- Y3RhPd2 (Cmmm): r2SCAN Y 4d contribution to N(E<sub>F</sub>) in states per eV per Y atom 0.52, Rh 4d contribution to N(E<sub>F</sub>) in states per eV per Rh atom 0.35, Pd 4d contribution to N(E<sub>F</sub>) in states per eV per Pd atom 0.16
- Na<sub>2</sub>O<sub>2</sub>·8H<sub>2</sub>O (C2/c, No. 15): HSE06 computed smallest direct gap 5.63 eV, computed E<sub>gap</sub> with SO coupling 5.61 eV
- RuLi<sub>4</sub>SbO<sub>6</sub> (C2, No. 5): r2SCAN electron effective mass along [010] 13 m_e
- Pt<sub>3</sub>IrNi<sub>2</sub> (Cmmm, No. 65): r2SCAN computed E<sub>gap</sub> with SO coupling 0.00 eV
- MgAgAu2 (Fm-3m): r2SCAN interband contribution to ε<sub>2</sub> at 0.5 eV 52, interband contribution to ε<sub>2</sub> at 0.75 eV 18, interband contribution to ε<sub>2</sub> at 1 eV 20, interband contribution to ε<sub>2</sub> at 1.25 eV 19, interband contribution to ε<sub>2</sub> at 1.5 eV 11, interband contribution to ε<sub>2</sub> at 2 eV 8.4
- MnAu2(CN)8·8H2O (P-1): r2SCAN+rVV10 hull distance 299 meV per atom, cohesive energy (E<sub>coh</sub>) 4.37 eV/atom, volumetric mass density 2.57 g/cc, ΔE<sub>f</sub> with SOC -0.395 eV/atom
- V<sub>4</sub>O<sub>7</sub>F<sub>5</sub> (P1, No. 1): HSE06 magnitude of the largest V magnetic moment within atomic spheres 0.70 μ_B, magnitude of the largest O magnetic moment within atomic spheres 0.11 μ_B
- ZnAg<sub>5</sub>Sb (P4/mmm, No. 123): r2SCAN average volume of silver atoms by Bader partitioning 18.7 Å3, average volume of zinc atoms by Bader partitioning 13.9 Å3, average volume of antimony atoms by Bader partitioning 27.3 Å3
- Ni<sub>7</sub>Hf<sub>3</sub> (P-1, No. 2): r2SCAN number of 5d electrons per hafnium atom in filled states 3.2, DOS-weighted average of E − E<sub>F</sub> over occupied Hf 5d states -2.97 eV, number of 3d electrons per nickel atom in filled states 8.8, DOS-weighted average of E − E<sub>F</sub> over occupied Ni 3d states -2.13 eV
- Magnéli phase Ti<sub>7</sub>O<sub>13</sub>: r2SCAN+U electron effective mass m* 3.20 m_e
- SnAuYTe<sub>3</sub> (Cmcm, No. 63): r2SCAN+rVV10 interband contribution to ε<sub>2</sub> at 3 eV 21, interband contribution to ε<sub>2</sub> at 5 eV 6.7
- Na4CaU3N8 (R-3m): r2SCAN energy offset between the first and second valence bands 0.42 eV